{"compound": "Sc4HfN5 (scandium hafnium nitride)", "space_group": "Immm", "method": "r²SCAN+SOC", "remark": "doubtful: it includes the strain energy of another functional's geometry", "enthalpy of formation [eV per atom]": -2.20}
{"compound": "intermetallic VAu3(0001) surface", "space_group": "P6_3/mmc", "system": "9.2 Å film", "method": "LDA", "remark": "not the ground state; doubtful: it includes the strain energy of another functional's geometry", "E_surf [J m⁻²]": 1.68}
{"compound": "intermetallic Rh6CuAg7", "space_group": "Amm2", "method": "PBEsol", "enthalpy of formation [eV per atom]": 0.17}
{"compound": "intermetallic Ni6GaAl5", "space_group": "Cmmm", "method": "r2SCAN", "electronic DOS in a window of about ±0.4 eV centered on the Fermi energy [states/eV per atom]": 0.443}
{"compound": "intermetallic TiCoNi6", "space_group": "P4/mmm", "method": "PBEsol+DMFT", "largest screened d-shell local moment in the paramagnetic phase [Bohr magnetons]": 1.489, "largest unscreened (instantaneous) d-shell local moment [Bohr magnetons]": 1.812}
{"compound": "MAX-phase V2GaC(11-20) surface", "system": "4.4 Å film", "method": "GAM", "remark": "doubtful: it includes the strain energy of another functional's geometry", "E_surf [J m⁻²]": 2.65}
{"compound": "intermetallic PtNi2Cu3Al6", "space_group": "P4mm", "system": "neutral Al vacancy defect (site 1 of 6), 48-atom cell, from the pure elements", "method": "HSE06", "remark": "doubtful: it includes the strain energy of another functional's geometry", "formation energy E_f [eV]": 1.98}
{"compound": "Zr3Te (zirconium telluride)", "space_group": "P4/mmm", "system": "(110)-oriented surface, 5.2 Å film", "method": "HISS", "calculated band gap Eg [eV]": 0.00}
{"compound": "B2 PdCu", "system": "Ti incorporated on the Cu sublattice, 1 in 16", "method": "r²SCAN+SOC", "electronic DOS in a window of about ±0.4 eV centered on the Fermi energy [states/eV per atom]": 0.451}
{"compound": "BaW2O6", "space_group": "C2/m", "method": "HSE06", "calculated band gap Eg [eV]": 2.45}
{"compound": "intermetallic Ta3W5", "space_group": "R32", "method": "r2SCAN", "ρ_calc [g cm⁻³]": 17.93, "mean nearest-neighbor separation [Å]": 2.640, "a-axis lattice constant [Å]": 7.259, "unit-cell parameter c [Å]": 8.901, "average distance between W and its 12 nearest neighbours [Å]": 2.918, "average distance between Ta and its 12 nearest neighbours [Å]": 2.953}
{"compound": "V2FeIr9", "space_group": "P4/mmm", "method": "r2SCAN", "remark": "not the ground state", "electronic DOS in a window of about ±0.4 eV centered on the Fermi energy [states/eV per atom]": 0.641, "degree of spin polarisation around EF [%]": 12.29, "largest local spin magnetic moment μ_spin [Bohr magnetons]": 3.316}
{"compound": "Pd5AuCu2", "space_group": "I4/mmm", "system": "neutral N interstitial, 32-atom cell, from the pure elements", "method": "optB88-vdW", "remark": "doubtful: it includes the strain energy of another functional's geometry", "formation energy E_f [eV]": 1.54}
{"compound": "Ti5WGe2Si2", "space_group": "Cmmm", "method": "r2SCAN", "a-axis lattice constant [Å]": 3.564, "lattice constant b [Å]": 4.351, "unit-cell parameter c [Å]": 19.72, "ρ_calc [g cm⁻³]": 6.786, "mean nearest-neighbor separation [Å]": 2.626, "smallest interatomic separation [Å]": 2.582}
{"compound": "intermetallic Ti3Ir", "space_group": "Fm-3m", "system": "neutral Ti vacancy defect (next to 8 Ti), 32-atom cell", "method": "PBEsol", "electronic DOS in a window of about ±0.4 eV centered on the Fermi energy [states/eV per atom]": 1.426}
{"compound": "intermetallic Mg3Au2Zn4(010) surface", "space_group": "C2/m", "system": "4.3 Å film", "method": "HSE06", "vacuum work function [eV]": 3.87}
{"compound": "BaTi2AlO6", "space_group": "Cm", "system": "neutral Ti vacancy (6-fold site), 30-atom cell", "method": "HISS", "remark": "doubtful: the cell, or its vacuum, may be too small for this result", "calculated widest band gap in the vicinity of the Fermi level [eV]": 3.431, "calculated energy of the lowest unoccupied state relative to the highest occupied state [eV]": 3.431, "largest local spin magnetic moment μ_spin [Bohr magnetons]": 0.484}
{"compound": "intermetallic LaRh6Sn4", "space_group": "P-6m2", "method": "HISS", "electronic DOS in a window of about ±0.4 eV centered on the Fermi energy [states/eV per atom]": 0.286}
{"compound": "ScSCl", "space_group": "Pmmn", "system": "atomically thin sheet, 2 layers", "method": "HSE06+D3", "cleaving energy [J m⁻²]": 0.19}
{"compound": "intermetallic Ti3TaCoAl5", "space_group": "P4mm", "method": "PBEsol", "electronic DOS in a window of about ±0.2 eV centered on the Fermi energy [states/eV per atom]": 0.714, "G_Hill [GPa]": 84.66, "polycrystalline Young's modulus (Hill) [GPa]": 211.2, "single-crystal elastic constant C11 [GPa]": 264.8, "single-crystal elastic constant C12 [GPa]": 62.88, "single-crystal elastic constant C13 [GPa]": 98.53}
{"compound": "ordered PbS0.6Se0.4", "space_group": "C2/m", "system": "Br incorporated on the S sublattice (site 1 of 2), 1 in 9", "method": "PET-OMat-S (machine-learned potential)", "energy of substitution [eV]": -0.36}
{"compound": "intermetallic MnCoPdAu6", "space_group": "Cm", "method": "r2SCAN", "magnetic moment per atom [μB/atom]": 0.74}
{"compound": "intermetallic Hf4Ni3Cu", "space_group": "Pm", "method": "HSE06", "calculated band gap Eg [eV]": 0.00}
{"compound": "Sr2Pt3Zn6", "space_group": "P-62m", "system": "(10-10) surface, 13.3 Å film", "method": "r²SCAN+SOC", "vacuum work function [eV]": 3.26}